Computed values

According to r2SCAN+rVV10, 5-atom rhodium cluster on the (110) surface of tungsten (lowest flat-lying form) has a shortest Rh-Rh distance within the cluster of 2.79 Å, a shortest distance to a surface W atom of 2.44 Å, a net Bader charge on the cluster of -3.12 e, a net Hirshfeld spin moment on the cluster of 0.0 μB and an adhesion energy against the free cluster frozen in this shape (positive if bound) of 26.62 eV.
At the r2SCAN+rVV10 level, Rh_3 on bare Si(100)-p(2×2) with tilted (buckled) dimers (lowest form found, including any reaction with the surface) (remark: an atom lies within the surface; it reacts with the surface, and a lower structure may well be missing) shows a shortest Rh-Rh distance within the cluster of 2.76 Å, a shortest distance to a surface Si atom of 2.28 Å, a net Hirshfeld spin moment on the cluster of 0.1 μB and an adhesion energy against the free cluster frozen in this shape (positive if bound) of 15.13 eV.
At the r2SCAN+rVV10 level, the Rh_5 cluster on α-Al<sub>2</sub>O<sub>3</sub>(0001) hydroxylated with 15.3 bridging OH per nm² (lowest heaped or upright form) shows a shortest Rh-Rh distance within the cluster of 2.35 Å, a shortest distance to a surface O atom of 2.19 Å, a net Bader charge on the cluster of -0.04 e, a net Hirshfeld spin moment on the cluster of 5.0 μB and an adhesion energy against the free cluster frozen in this shape (positive if bound) of 2.47 eV.
According to r2SCAN+rVV10, a 5-atom Rh cluster on a free monolayer of MoS2, with one top S in 16 missing (lowest flat-lying form) has a shortest Rh-Rh distance within the cluster of 2.46 Å, a shortest distance to a surface S atom of 2.15 Å, a net Bader charge on the cluster of 0.41 e, a net Hirshfeld spin moment on the cluster of 2.2 μB and an adhesion energy against the free cluster frozen in this shape (positive if bound) of 10.44 eV.
According to r2SCAN+rVV10, a 6-atom Rh cluster on α-cristobalite SiO2(101) with 4.9 Cl per nm² (lowest heaped or upright form) (remark: may include a change of the surface itself; an atom lies within the surface) has a shortest Rh-Rh distance within the cluster of 2.41 Å, a shortest distance to a surface O atom of 2.20 Å, a net Bader charge on the cluster of 0.34 e, a net Hirshfeld spin moment on the cluster of 0.1 μB and an adhesion energy against the free cluster frozen in this shape (positive if bound) of 2.57 eV.